Simulation summary

At the HLE17 level, Tl2GeI4 (I4/mmm) shows a conduction-band effective mass of 0.17 m0.
According to r²SCAN, ordered SrTe0.25Se0.75 (I4/mmm) has a conduction-band effective mass of 0.38 m0.
At the PBEsol+D3(BJ) level, GaAl5SbAs5 (Pmm2) (+4.5% [100]/[010] shear strain) (remark: doubtful) shows a conduction-band effective mass of 0.18 m0.
At the PBEsol level, K3RbMgP2 (R3m) shows a conduction-band effective mass of 0.22 m0.
At the TASK level, Ge6SnSi3C6 (Pm) ((001) biaxial strain, ε = -1%) shows a conduction-band effective mass of 0.28 m0.
According to HSE06, InAl5P2As4 (P3m1) (at 1 GPa) has a conduction-band effective mass of 0.33 m0.
At the r²SCAN level, MgCu2HfTe4 (I-42m) shows a conduction-band effective mass of 0.45 m0.
According to PBEsol+D3, ordered Mg0.5Zn0.5Se (P3m1) has a conduction-band effective mass of 0.14 m0.